Computed values

With LDA, we obtain for MnCu3Te2Se2 (Cmm2, no. 35) (remark: doubtful: it includes the strain energy of another functional's geometry) a formation energy of -0.15 eV per atom. Calculations on Ca2CrP3 (P-1, no. 2) (biaxial ε_∥ = -3%, (001) plane) with SCAN+rVV10 yield a density of states within about 0.4 eV of the Fermi level of 0.400 states/eV per atom. Calculations on HfCrN (P4/nmm, no. 129) with HSE06 yield a theoretical band gap of 0.00 eV. With GFN1-xTB (tight binding), we obtain for ordered Sn0.5Si2.5N4 (I-4, no. 82) a volume of 10.9 Å³ per atom.